Computed values

crystal; symmetry; system; functional; remark; result
rutile titanium(IV) oxide; -; Zn in an interstitial position (Zn_i), growth conditions giving the lowest defect formation energy; r2SCAN with HSE06 band edges; further charges may be stable; formation energy with Fermi level in mid gap -0.82 eV
ZnH2Se2O8; P21/c; evaluated at temperature T = 300 K; DFT (r2SCAN); -; "lattice thermal conductivity (a) 1.9 W/(m K); lattice thermal conductivity (b) 1.9 W/(m K); lattice thermal conductivity (c) 1.3 W/(m K)"